First-principles data

We ran HSE06 hybrid DFT on a Si•(Si₂O) dangling bond near the SiO₂/Si₀.₇₅Ge₀.₂₅(001) interface with the Si₀.₇₅Ge₀.₂₅ held to the Si in-plane lattice (depth in Si₀.₇₅Ge₀.₂₅ = 0.8 Å, relative to interface 2) (remark: one site in one model; one charge is only metastable; this method failed its lab check on Si and SiC) and found that its vertical level above valence band of Si0.75Ge0.25 (charge -1 to 0) is 0.66 eV, its relaxation energy after the vertical transition (charge -1 to 0) is 0.39 eV and its mass-weighted displacement ΔQ between the charge states (0/-1) is 6.1 amu^½ Å.
When the band of the antisymmetric Si-Cl stretch of Cl bonded to Si (2 modes per cell) at the reacting site after the step SiCl2(g) + Cl* → SiCl3* (at a surface Si atom) on Cl-covered Si(110) (1.3 nm² cell) is calculated with DFT (PBEsol) (remark: the product may have lower forms), the harmonic wavenumber (intensity-weighted mean) is 563 cm-1.
We ran HSE06 hybrid DFT on a nearest-neighbor N_S–Ta_Mo pair in 2H-MoS₂ (2H polytype, at the measured lattice, charge 0, Cs symmetry, local vibrational mode: the 2nd highest of 4) and found that its harmonic wavenumber is 620 cm-1.
We ran r2SCAN molecular dynamics on one impact of a neutral 50 eV Ne atom on clean m-HfO₂(1̄11) (incident along the normal, aimed at a point 0.1 Å from the highest Hf atom, on a line that passes 1.69 Å from O at the top and 0.10 Å from Hf 0.9 Å below the top, slab at 0 K, depths below the host's highest atom, negative above it) (remark: the pseudopotentials make the closest collision's repulsion too high; one trajectory, not a mean) and found that its distance from the projectile to its nearest atom (at 19 fs) is 1.80 Å, its distance from the projectile to its nearest atom (at 22.8 fs) is 2.48 Å, its distance from the projectile to its nearest atom (at 26.5 fs) is 2.97 Å and its distance from the projectile to its nearest atom (at 30.2 fs) is 3.47 Å.
We ran rev-vdW-DF2 on the dissociation of adsorbed CFO into adsorbed CF and O on Ir(111) and found that its O-C distance in the transition state (breaking bond) is 1.90 Å, its magnitude of the transition state's imaginary frequency (rigid slab) is 519 cm-1, its net Bader charge on the adsorbate in the transition state is -0.79 e and its zero-point correction to the forward barrier is -0.07 eV.
When Cuᵢ in rhombohedral Sb₂Te₃ (space group No. 166) (each chemical potential set to the energy per atom of the pure element) is calculated with r2SCAN+rVV10 with HSE06 band edges (remark: an unsure finite-size correction; a lower state may be missing; not checked against measurements), the formation energy with Fermi level in mid gap is 0.71 eV and the most stable charge with Fermi level in mid gap is 1 e.
When a surface Ru atom (bonded to H, 6 Al and 4 Ru; level with the adsorbate-free surface's top heavy atom; one of 2 alike) beside intact adsorbed HNEt2 on bare RuAl(110) surface (coverage 1.00 × 10¹⁴ cm⁻²) is calculated with r2SCAN on r2SCAN+rVV10 geometries, the Bader charge of Ru (ground state) is -1.75 e and the Bader charge of Ru (with the core hole, counting its charge) is -1.58 e.
We ran r2SCAN meta-GGA on O diffusion along the coincidence interface of Cu(111) with N-terminated TiN(111) (matched at 4:3 surface cells, rotated by 30°, TiN strained by -2.4% and -2.4%) (remark: this method missed its lab check; an idealized interface) and found that its segregation energy from its most stable site in bulk Cu (negative if bound) is -0.40 eV.
We ran r2SCAN meta-GGA on an O atom (neighbours Ga at 1.92 Å (which has 4 O), In at 2.11 Å (5 O), In at 2.21 Å (4 O); 3.25 Å from the defect) at an O vacancy (charge +1; the missing O was bonded to 3 In and 1 Zn; nearest metals In at 2.0 Å, Zn at 2.1 Å, In at 2.2 Å, In at 2.6 Å and Zn at 3.6 Å) in a-InGaZnO (In:Ga:Zn = 2:1:2) (remark: a learned potential made the glass; this form is never the stable one in HSE06) and found that its net s spin on the atom (in its PAW sphere) is 0.004 electrons and its net p spin on the atom (in its PAW sphere) is 0.036 electrons.
When the surface step NH* + O* → OH* + N* over Si-terminated NiSi₂(111) is calculated with harmonic transition-state theory on rev-vdW-DF2 (remark: this method missed its lab check on barriers; a lower minimum than the products' lies just after the saddle), the log10 of the backward rate constant in s⁻¹ (300 °C, per site at unit coverages) is 12.0.
When the gas-phase dissociation GaMe2(SMe)⁺ → GaMe(SMe) + CH3⁺ is calculated with ωB97M-V//ωB97X-D3(BJ) (remark: not checked against measurements), the dissociation energy at 0 K is 4.57 eV.
When O at the coincidence interface of Cu(111) with O-terminated α-Al2O3(0001) (interfacial solute density of one atom per 0.72 nm², 13:4 surface cells in coincidence at 13.9°, Al₂O₃ side strained by -4.2% and -4.2%) is calculated with RPBE (remark: not checked against measurements; an idealized interface, with no sites tried inside the Al2O3; the host has moments that may be an artifact), the segregation energy from an interstitial site in bulk Cu (negative if bound) (most stable site) is -1.02 eV.
We ran DFT (PBEsol) on Cᵢ in Ta (space group No. 229) (remark: not checked against measurements) and found that its formation energy relative to that of C's most stable site is 0.00 eV.
When the band of the N-H stretch of NH bonded to two Si (one mode per cell) at the reacting site before the step N-HfCl3* + NH3 → N-HfCl2(NH2)* + HCl (earlier: HfCl4 binds at N-H and loses Cl as HCl) on β-Si₃N₄(0001) with 6.0 NH₂/nm² and 6.0 NH/nm² (simulation cell of 1.5 nm²) is calculated with rev-vdW-DF2, the mean length of the stretching bonds is 1.024 Å.
We ran scalar-relativistic r2SCAN on a free pair of neutral argon and rhenium atoms (lowest electronic state found, unrestricted calculation) and found that its net number of unpaired spins (0.3 Å apart) is 1, its net number of unpaired spins (0.35 Å apart) is 1, its net number of unpaired spins (0.4 Å apart) is 1, its net number of unpaired spins (0.45 Å apart) is 1, its net number of unpaired spins (0.5 Å apart) is 1 and its net number of unpaired spins (0.6 Å apart) is 1.
We ran r2SCAN on HSE06 geometries on a nearest-neighbor F_O–Mg_Si pair in α-quartz SiO₂ (space group No. 154) (charge 0, spin 1/2, about C1 symmetry, nucleus: O with 2 Si at 1.60 to 1.63 Å, 2.54 Å from the atom with the most spin) (remark: HSE06, which gave the structure, may spread the hole too far) and found that its quadrupole coupling eQVzz/h of ¹⁷O is -4.88 MHz and its net spin on the atom (in its Voronoi cell) is 0.052 electrons.
When a homoepitaxial Cu adatom layer on Cu(111) (A = 0.9 nm²) is calculated with rev-vdW-DF2 (remark: lies above a mixture of thinner and denser layers in rev-vdW-DF2), the work function (4.4 per nm²) is 4.57 eV, the mean Bader charge per adsorbate (4.4 per nm²) is 0.01 e, the work function (6.7 per nm²) is 4.50 eV, the mean Bader charge per adsorbate (6.7 per nm²) is 0.00 e, the work function (8.9 per nm²) is 4.66 eV and the mean Bader charge per adsorbate (8.9 per nm²) is -0.01 e.
We ran harmonic transition-state theory on r2SCAN+rVV10//rev-vdW-DF2 on OH* → H* + O* on Si-terminated TaSi₂(101̄2) (remark: the same calculation in rev-vdW-DF2 missed its lab check on barriers) and found that its log10 of the forward rate constant in s⁻¹ (200 °C) is 5.0, its log10 of the forward rate constant in s⁻¹ (300 °C) is 6.4 and its log10 of the forward rate constant in s⁻¹ (400 °C) is 7.4.
When a Zn atom (neighbours O at 1.80, 1.92 and 2.01 Å; nearest metal Ga at 3.08 Å; 2.19 Å from the defect) at an O vacancy holding one H (charge 0; as H on metal; the missing O was bonded to 2 In and 1 Ga; nearest metals In at 2.0 Å, Zn at 2.2 Å, Zn at 2.6 Å, Zn at 2.7 Å and Ga at 2.9 Å) in amorphous phase of InGaZnO₄ (270 K/ps quench) is calculated with HSE06 on r2SCAN geometries (remark: not checked against measurements; a learned potential made the glass; it may ionize in a larger cell; the isotropic part lacks core polarization), the isotropic ⁶⁷Zn hyperfine coupling is -0.7 MHz, the principal ⁶⁷Zn hyperfine value (smallest in size) is -1.5 MHz, the principal ⁶⁷Zn hyperfine value (middle in size) is 2.4 MHz and the principal ⁶⁷Zn hyperfine value (largest in size) is -3.2 MHz.
When the gas-phase reaction BH2OCH(CH2N(CH3)2)(CH3) → CH3N(CH3)CH2CHCH2 + BH2OH is calculated with rev-vdW-DF2//PBE0-D3(BJ) (remark: the same calculation in ωB97M-V missed its lab check on main-group barriers), the activation enthalpy at 298 K (one step) is 231.4 kJ/mol.
We ran B2GP-PLYP-D3(BJ)//ωB97X-D3(BJ) on the gas-phase dissociation Cl2 → Cl + Cl (parent molecule: chlorine) (remark: not checked against measurements) and found that its bond dissociation energy at 0 K is 2.28 eV.
When substitutional C on the Si site near the SiO₂/4H-SiC(11̄00) interface (1.1 Å into the 4H-SiC from interface 1, at a site bonded to 3 C + 1 O, Fermi level at the VBM of 4H-SiC, against graphite and Si) is calculated with HSE06 hybrid DFT (remark: one site in one model; not checked against measurements), the formation energy (charge +1) is 4.90 eV, the formation energy (charge 0) is 4.72 eV, the formation energy (charge -1) is 8.39 eV and the formation energy (charge -2) is 11.73 eV.
When a Zn atom (bonded to 5 O at 1.92 to 2.49 Å) in Ga-Zn-O in the amorphous phase (Ga:Zn at. ratio 2:1) (no defects, quench #2) is calculated with LAK on r2SCAN geometries (remark: such values missed their lab check; a learned potential made the glass), the quadrupole coupling C_Q of ⁶⁷Zn is 20.8 MHz.
When a single Nb adatom on freestanding graphene with a divacancy passivated by 4 H atoms, one per edge atom is calculated with rev-vdW-DF2 on r2SCAN+rVV10 geometries (remark: not checked against measurements; a trap on the path costs more to leave; leaving the opening costs more), the barrier to pass through the sheet from where it lands is 0.98 eV.